Computed values

At the LDA level, the point defect Sn_Sb (site 2 of 2) in RbKSb2S4 (C2) (1 of 8 replaced) shows a net spin moment of the cell of 1 μB and a largest spin moment on one atom of 0.316 μB.